Formula  Space group  Case  Theory  Remark  Result
La3ZrSb5  P63/mcm  (0001) surface, ending in ZrSb (out of ZrSb2) over La3Sb3  r2SCAN+rVV10  -  work function 3.34 eV
beta-Sr2VO4  -  (100) slab, O termination above SrO and, on the other side, O termination above Sr, SrO, SrO, VO, O, O, VO, SrO, SrO, Sr, O, SrO2, V, O, O, V and SrO  r2SCAN+U  The ionisation energy lies outside the usual range, so it may be wrong  mean surface energy 0.90 J/m²; filled surface states above valence top 0.36 eV; empty surface states below conduction bottom 0.22 eV; mean tensile surface stress averaged over directions 0.2 N/m